First-principles data

crystal & space group & experimental value & method & result \\
\hline
K$_4$Co$_2$Ta$_2$O$_{11}$ & R-3m & - & r2SCAN+U & net spin moment 0.00 μB per atom \\
TlCl$_2$ & I4$_1$/a & - & r2SCAN meta-GGA & net spin moment 0.00 μB per atom \\
Y$_3$RuAl$_5$ & P-62m & - & r2SCAN meta-GGA & E$_{form}$ -0.58 eV per atom \\
ZrO$_2$ & P6$_3$/mmc & ZrO2 (monoclinic, P21/c): formation enthalpy -3.7806 eV/atom (298 K) & GGA-PBE & E$_{form}$ -2.85 eV per atom \\